Calculations on orthorhombic potassium beryllium manganese sulfide KBeMnS3 [Cmcm] with HSE06 yield a calculated bandgap of 1.22 eV.
Calculations on trigonal strontium platinum osmium oxide SrPtOsO6 [P312] with HSE06 yield a calculated bandgap of 1.18 eV.